[PET-MAD-S 1.6 (machine-learned potential)] rhombohedral Na₂CuSnCl₆ (R3): formation energy = -1.37 eV per atom
[DFT (r2SCAN)] cubic PdGa (Pm3̄m): density of states within about 0.2 eV of the Fermi level = 0.325 states/eV per atom, mean Fermi velocity = 9.217 10⁵ m/s
[r2SCAN+D3(BJ)] InAl4P3As2 (R3m): electron effective mass = 0.34 electron masses
[MACE-MPA-0 (machine-learned potential)] orthorhombic Mn₆GaSn₂Si₃ (Cmmm), P = 8 GPa (remark: doubtful: it relaxed to a cell whose proportions differ from the given one's by over 8%): volume = 12.9 Å³ per atom
[DFT-PBEsol] CaN2 (I4/mmm): resistivity from phonons at 300 K (in the basal plane) = 19.45 μΩ cm, resistivity from phonons at 300 K (along c) = 10.10 μΩ cm, electron-phonon coupling constant λ = 0.431, electrons' mean free path at 300 K = 7.490 nm
[PET-MAD-S 1.6+D3(BJ) (machine-learned potential)] tetragonal NaCl₂F (P4/mmm): lowest optical phonon at the zone centre (negative if imaginary) = 62.94 cm⁻¹
[DFT (r2SCAN)] orthorhombic MgCd₅S₆ (C222): lowest optical phonon at the zone centre (negative if imaginary) = 51.97 cm⁻¹, mean electronic relative permittivity = 5.115, long-wavelength refractive index (mean over directions) = 2.262
[hybrid DFT (HSE06)] cubic CaGeO3 perovskite (Pm-3m): calculated smallest direct gap = 3.850 eV
[DFT (r2SCAN)] monoclinic LaAlSeS (Pm): volume = 23.9 Å³ per atom
[HISS+SOC] Al2Ga2P3As (P3m1): calculated smallest direct gap = 2.518 eV
[PET-OMat-S (machine-learned potential)] monoclinic Pb₃S₂Se (C2/c), biaxial ε∥ = -2.4%, (001) plane: volume = 27.4 Å³ per atom
[SevenNet-0+D3(BJ) (machine-learned potential)] CuAgS2C2O6F6 (R3) (remark: doubtful: the cell and its end members may not have kept one structure): energy of mixing from AgSCO3F3 and CuSCO3F3 in the R-3 structure = 0.859 meV/atom
[PBEsol on HSE06 bands with spin–orbit coupling] rhombohedral K₄BeP₂ (R3̄m): electron mobility at 300 K (mean over directions) = 74.07 cm²/(V s), electron mobility at 300 K (in the basal plane) = 77.29 cm²/(V s), electron mobility at 300 K (along c) = 67.63 cm²/(V s)
[hybrid DFT (HSE06)] rhombohedral molybdenum triboride (MoB₃) (R3̄m): lowest optical phonon at the zone centre (negative if imaginary) = 266.9 cm⁻¹
[DFT (LDA)] rhombohedral Hf₂TiSe₆ (R3̄): density of states within about 0.2 eV of the Fermi level = 0.213 states/eV per atom
[DFT-PBEsol] triclinic SrAgI₅Br (P1): longitudinal speed of sound in a polycrystal = 1.808 km/s, transverse speed of sound in a polycrystal = 0.957 km/s, elastic Debye temperature = 92.76 K
[BEEF-vdW] trigonal AlInWO₆ (P312), biaxial ε∥ = -1%, (101̄0) plane: energy relative to the unstrained cell = 2.822 meV/atom, mean in-plane stress, positive in tension = -3.929 GPa
[DFT-PBEsol] rhombohedral ZnGaAsS (R3m), biaxial ε∥ = +2.25%, (0001) plane: volume = 21.7 Å³ per atom
[r2SCAN+D3(BJ)] Bi2Sb2S2TeSe3 (Cm): density = 6.416 g/cm³, mean distance to the nearest neighbour = 2.765 Å, lattice constant a = 19.67 Å, lattice constant b = 4.091 Å, lattice constant c = 7.063 Å, β of the conventional cell = 96.81 °
[DFT-PBEsol] rhombohedral ordered In₀.₈Al₀.₂P₀.₂As₀.₈ (R3m), uniaxially strained by -1% along [112̄0]: energy relative to the unstrained cell = 0.677 meV/atom, uniaxial stress, positive in tension = -0.821 GPa
[optB86b-vdW] orthorhombic Ca₂ScN₃ (Immm): volume = 13.6 Å³ per atom
[PET-OMAD-S (machine-learned potential)] orthorhombic copper indium sulfide (CuInS₂) (Pmn2₁): shear modulus (Hill average) = 22.38 GPa, Young's modulus (Hill average) = 60.47 GPa, Poisson's ratio (Hill average) = 0.351, longitudinal speed of sound in a polycrystal = 4.496 km/s, transverse speed of sound in a polycrystal = 2.153 km/s, elastic Debye temperature = 261.9 K; vs experimental value: CuInS2 (roquesite, I-42d): Debye temperature = 273 K (extrapolated to 0 K)
[DFT (r2SCAN)] hexagonal V₂CPb (P6₃/mmc), lattice fixed to that of V₂CSn: density of states within about 0.2 eV of the Fermi level = 0.591 states/eV per atom
[r2SCAN+rVV10] LuO3 (Cmcm), -1% biaxial strain in the (001) plane: density of states within about 0.2 eV of the Fermi level = 1.040 states/eV per atom, energy relative to the unstrained cell = 0.339 meV/atom, mean in-plane stress, positive in tension = -0.855 GPa